Computed values

## MgCdTe2 (P3m1)
DFT-PBEsol results
remark: without LO-TO splitting
maximum zone-center phonon frequency (no LO-TO splitting): 245 1/cm